First-principles data

According to r2SCAN on r2SCAN+rVV10 geometries, one triplet O2 molecule in carbon-doped oxide (SiCOH) with two CH3 for every three Si (amorphous Si₂₇C₁₈O₄₅H₅₄ model) (remark: not checked against measurements; the glass is a bond-switching model; the search can miss sites where the gas takes an electron or reacts; in some cells what the saddle joins is unconfirmed, or the top is approximate, as no saddle converged, or the gas only turns or shifts at the saddle) has a median permeation barrier over 5 cells (highest point on the lowest-barrier path through the glass, relative to the free gas) of 0.26 eV and a median of E_TS − E_min for diffusion over 5 cells (TS: highest point of the easiest path through the glass, min: lowest-energy site) of 0.33 eV.
At the PBE0-D3(BJ) on r2SCAN+rVV10 geometries level, one He atom in densified a-SiO₂ (passing through a ring of 10 Si and 10 O at one periodic cell's bottleneck, centred 1.9 Å from the nearest atom of the undisturbed structure, closest contact 2.16 Å between He of the gas and O of the glass) (remark: not checked against measurements; the glass is a bond-switching model) shows an E_a for permeation (highest transition state on the easiest route through the glass vs. the free gas) of 0.49 eV and a migration energy E_m (deepest site to the peak of the lowest-barrier path across the glass) of 0.52 eV.
At the PBE0-D3(BJ) on r2SCAN+rVV10 geometries level, one Ne atom in Si₃₆N₂₂C₂₈H₅₄ model of a-SiCN:H at 39 at% H (remark: not checked against measurements; the glass is a bond-switching model) shows a median permeation barrier over 5 cells (highest point on the lowest-barrier path through the glass, relative to the free gas) of 0.16 eV and a median of E_TS − E_min for diffusion over 5 cells (TS: highest point of the easiest path through the glass, min: lowest-energy site) of 0.23 eV.
According to rev-vdW-DF2 on r2SCAN+rVV10 geometries, one CH4 molecule in hydrogenated amorphous carbon (a-C:H) with 36% H (modelled as C96H54) (at one cell's bottleneck, centred 1.52 Å from the nearest atom of the undisturbed glass, closest contact H to H 1.38 Å) (remark: not checked against measurements; the glass is a bond-switching model) has an E_a for permeation (highest transition state on the easiest route through the glass vs. the free gas) of 3.76 eV and a migration energy E_m (deepest site to the peak of the lowest-barrier path across the glass) of 4.13 eV.